First-principles data

Calculations on intermetallic SrMg₂Cd₃ (space group P6/mmm) with r²SCAN yield a bulk modulus of 42 GPa.